Calculated properties

Formula & Symmetry & Case & Functional & Remark & Result \\
\hline
Cr5Mn & C2/m & (110) surface, 10.6 Å film & GAM & - & electronic density of states near the Fermi level (within about 0.2 eV) 1.127 states/eV per atom \\
(0 0 1) InSn2 surface & No. 139 & 7.4 Å thick layer & WC & doubtful & electronic density of states near the Fermi level (within about 0.2 eV) 0.692 states/eV per atom \\
(0 0 1) Zr3Zn2O surface & No. 213 & 5.4 Å thick layer & DFT (r2SCAN) & - & electronic density of states near the Fermi level (within about 0.2 eV) 0.749 states/eV per atom \\
(1 1 0) ThNiSi surface & No. 109 & 5.7 Å thick layer & hybrid DFT (HSE06) & - & electronic density of states near the Fermi level (within about 0.2 eV) 0.587 states/eV per atom \\
Co2Sn3 & P63/mmc & (0001) surface, 12.6 Å film & OFR2 & - & electronic density of states near the Fermi level (within about 0.2 eV) 0.702 states/eV per atom \\
PtCu2Al & I-4m2 & (100) surface, 7.5 Å film & hybrid DFT (HSE06) & - & electronic density of states near the Fermi level (within about 0.2 eV) 0.292 states/eV per atom \\
Zr3VTe8 & No. 166 & freestanding sheet, 2-layer & HSE06+D3(BJ) & - & electronic density of states near the Fermi level (within about 0.2 eV) 0.182 states/eV per atom; spin polarization around the Fermi energy 18.45 %; max. atomic spin moment m_s 2.039 μ_B \\
TaW2S3Se3 & Cm & sheet, 2 layers & rVV10 & - & electronic density of states near the Fermi level (within about 0.2 eV) 0.371 states/eV per atom \\
TaAlB & Cmcm & (001) surface, 4.6 Å film & HISS & doubtful & electronic density of states near the Fermi level (within about 0.2 eV) 0.262 states/eV per atom \\
(10-10) Hf3PdNi2Al3 surface & No. 189 & 12.0 Å thick layer & DFT (r2SCAN) & - & electronic density of states near the Fermi level (within about 0.2 eV) 0.520 states/eV per atom \\
(1 1 0) Rh4Pt surface & No. 87 & 8.5 Å thick layer & DFT-PBEsol & - & electronic density of states near the Fermi level (within about 0.2 eV) 1.630 states/eV per atom \\
Mg2Hf2Ti & I4/mmm & (110) surface, 8.5 Å film & DFT (LDA) & - & electronic density of states near the Fermi level (within about 0.2 eV) 1.136 states/eV per atom \\